First-principles data

r2SCAN meta-GGA gives ZrGa2-type TiAl2 (under 4.5 GPa pressure) a largest Ti–ligand distance in the first coordination shell of 2.951 angstrom and a (V − V0)/V0 of -3.509 %.